Calculated properties

* PbMgSe<sub>2</sub> (Pmc2<sub>1</sub>, no. 26): SCAN0 theoretical direct band gap 3.537 eV, optical transition energy (median) 6.049 eV
* SrGa2AsPO7 (R3), on the lattice of CaGa2AsPO7: HSE06 hybrid DFT theoretical direct band gap 5.143 eV